DFT results

crystal  space group  case  method  ionization potential (IP) [eV]
ScAgSnS₃ (010) surface  #63  film thickness 6.8 Å  HISS  5.97